Simulation summary

At the PBEsol level, TbSc4 in Fmmm shows a mass density of 4.609 g/cm^3, a mean distance to the closest neighbouring atom of 3.227 Å, a lattice parameter a of 4.605 Å, a unit-cell parameter b of 4.607 Å, a unit-cell parameter c of 23.01 Å and a mean bond length between the Tb site and its 12 nearest neighbours of 3.291 Å.
At the r2SCAN level, Nb3Al5As in C2 shows a mass density of 5.491 g/cm^3, a mean distance to the closest neighbouring atom of 2.687 Å, a lattice parameter a of 4.999 Å, a unit-cell parameter b of 8.683 Å, a unit-cell parameter c of 6.853 Å and a cell angle beta (conventional cell) of 96.60 deg.
At the r2SCAN level, Zn3Se2Te in Imm2 shows a mass density of 5.423 g/cm^3, a mean distance to the closest neighbouring atom of 2.483 Å, a lattice parameter a of 4.120 Å, a unit-cell parameter b of 12.34 Å, a unit-cell parameter c of 5.801 Å and a mean bond length between the Zn site and its 4 nearest neighbours of 2.520 Å.
According to HSE06, MgZn2Se2Te in P3m1 has a mass density of 4.640 g/cm^3, a mean distance to the closest neighbouring atom of 2.534 Å, a lattice parameter a of 4.184 Å, a unit-cell parameter c of 10.40 Å and a mean bond length between the Mg site and its 4 nearest neighbours of 2.666 Å.